At the r²SCAN level, the (110) surface plane of white tin (tin) (d_slab = 10.5 Å) (remark: doubtful: it includes the strain energy of another functional's geometry) shows a γ_surf of 0.54 J m⁻². In the lab, Sn (I41/amd) shows a mean surface energy of 0.685 J/m² (in Sn vapour, wire stretching).